compound & symmetry & system & functional & remark & result \\
\hline
Cs₂Rb₂NaLi₃S₄ & Fmm2 & - & PET-OMat-S (machine-learned potential) & - & volume 27 Å3/atom \\
TiNb₃B₄ (titanium niobium boride) & Cm & - & HISS & - & volume 11 Å3/atom \\
ordered Sc₀.₂Al₀.₈N & I4/m & - & DFT-PBEsol & without LO-TO splitting & maximum zone-center phonon frequency (no LO-TO splitting) 723 1/cm \\
TlGaPAs & R3m & - & hybrid DFT (HSE06) & - & DOS within ~0.2 eV of E_F 0.016 states/eV per atom \\
Mn & R-3m & under biaxial strain of +2% in the (0001) plane, other dimensions fixed & MEAM (force field) & - & min. optical phonon freq. at Γ (imag. as negative) 76.09 1/cm \\
KVCl₆ (potassium vanadium chloride) & R-3 & using the RbVCl₆ cell parameters & DFT (r2SCAN) & - & mean nearest-neighbour distance 2.416 Å; mean bond length between the K site and its 12 nearest neighbours 3.538 Å \\
Pt₂AsTe & P-6m2 & - & hybrid DFT (HSE06) & - & volume 20 Å3/atom \\
Mo-Pt-Au compound MoPt₂Au₂ & P-3m1 & - & DFT-PBEsol & - & min. optical phonon freq. at Γ (imag. as negative) 33.21 1/cm \\
Cd₂Pb₂SSe₃ & P3m1 & - & hybrid DFT (HSE06) & doubtful: it includes the strain energy of another functional's geometry & formation enthalpy -0.6 eV per atom \\
Cs₃RbAs₄H₄ & P1 & 3 GPa & DFT (r2SCAN) & - & min. optical phonon freq. at Γ (imag. as negative) 45.23 1/cm \\
Zr-V-Sn compound ZrVSn & I4/mmm & - & DFT (r2SCAN) & - & DOS within ~0.2 eV of E_F 0.587 states/eV per atom \\
La-Sc-In compound LaScIn & P4/nmm & - & PET-OMAD-S (machine-learned potential) & - & formation enthalpy -0.3 eV per atom \\